| crystal | system | functional | remark | result |
|---|---|---|---|---|
| the reaction PtO(acac)* → Pt(acac)* + O* on Pt(111) | acac: acetylacetonate | rev-vdW-DF2 | - | Pt-O distance in the transition state (breaking bond) 2.38 Å; magnitude of the transition state's imaginary frequency (rigid slab) 242 cm-1; net Bader charge on the adsorbate in the transition state -0.40 e; zero-point correction to the forward barrier -0.01 eV |
| six-coordinate site of α-AlF₃(011̄2) | vacancy left by removing a top Al atom (originally bonded to 6 F) and 3 F, 1.92 nm² supercell | rev-vdW-DF2//r2SCAN+rVV10 | not checked against measurements | change in energy once the other metal atoms can change sites -0.25 eV |
| 180° domain wall on the (100) plane of Pca2_1 HfO₂ | tetragonal distortion pattern preserved, polar layers aligned, strain perpendicular to the polar axis of 0% along a and +1.5% along b | DFT (r2SCAN) | not checked against measurements | wall energy 214.2 mJ/m²; barrier for the whole wall to move one step (with oxygen staying in its cation tetrahedron) 121.9 mJ/m²; change in polarization across the wall (with oxygen staying in its cation tetrahedron) 99.7 μC/cm² |
| freestanding (0001)-oriented film of wurtzite GaN (P63mc, 2 cation layers thick) | 2×2 lateral cell of 35 Å², positive face decorated with OH⁻ and negative face with H⁺, 3 per face per cell | r2SCAN+rVV10 | not checked against measurements | spacing between cation layers 1 and 2 (counted from the polarization's positive face) 2.591 Å |